Calculated properties

compound  symmetry  system  functional  remark  result  experiment
K₆OSe₂  Cmce, No. 64  (101) face  r2SCAN  -  surface energy 0.3 J/m2  -
Mg₄Co₅Ru₃  P6̄m2, No. 187  -  r2SCAN  -  volume 14 Å³/atom  -
Al2O3  Cc  (110) surface  r2SCAN  may be polar  surface energy 1.4 J/m2  Al2O3 (phase not stated): mean surface energy = 0.905 J/m² (face)
CsCdAs  P6̄m2, No. 187  spin-restricted  r2SCAN+rVV10  -  calculated least direct gap 0.26 eV  -
Y₂ScNi₂Bi₅  P4̄m2, No. 115  -  r2SCAN+rVV10  -  formation energy -0.6 eV/atom  -
Ag₃GaI₄  Cmcm, No. 63  -  r2SCAN  -  volume 34 Å³/atom  -
BaGdYSiTe₂  P3m1, No. 156  -  HSE06  -  calculated least direct gap 0.34 eV  -
alpha-trizinc divanadate  -  -  r2SCAN  -  bulk modulus 131 GPa  bulk modulus = 120 GPa (kagome staircase, orthorhombic, XRD under pressure)
TaWS₅  P2₁/m, No. 11  spin-restricted  r2SCAN+rVV10  -  density 6.45 g/cm³; cohesive energy 5.50 eV/atom; states at Fermi level 0.03 per eV per atom  -
GaNbWO₆  P4₂nm, No. 102  -  r2SCAN  -  calculated band gap 0.8 eV  -
MoCuSi₂  Cm, No. 8  -  r2SCAN  -  density 6.94 g/cm³; energy above competing phases 32 meV/atom; cohesive energy 5.04 eV/atom; states at Fermi level 0.17 per eV per atom  -
CdBeSe2  Pna21  -  HSE06  -  net magnetic moment 0.0 μB/atom  -
CaNiIn₂O₅  P2/m, No. 10  -  r2SCAN+U  -  volume 12 Å³/atom  -
K₃ZrSeBrF₄  I4mm, No. 107  -  SCAN  -  net magnetic moment 0.0 μB/atom  -
WMoO₅  P1̄, No. 2  -  r2SCAN+rVV10  -  density 7.29 g/cm³; energy above competing phases 11 meV/atom; cohesive energy 6.34 eV/atom; states at Fermi level 0.09 per eV per atom  -
HfNb₃Fe₃RuAl₁₆  P4mm, No. 99  -  r2SCAN  the magnetic order is undecided  largest atomic moment 2.37 μB; magnetisation 0.20 T; size of the spin polarisation at Fermi level 45 %; lead of parallel spins over the best other order 3.8 meV per magnetic atom  -